Computed values

According to DFT-r2SCAN, a neutral missing Ca atom (v(Ca)) in tetragonal CaMgCu [P4/nmm] (48-atom simulation cell) has an average displacement of first-nearest-neighbor atoms away from the defect site of -0.018 angstrom and a maximum displacement of a host atom from its unrelaxed position of 0.143 angstrom.
According to r2SCAN+SOC, an In atom occupying a Si lattice site (In(Si)) (site 2 of 2) in tetragonal YSi3 [I4/mmm] (1/24 substitution) has a DOS within ~0.4 eV of E_F of 0.341 states/eV per atom.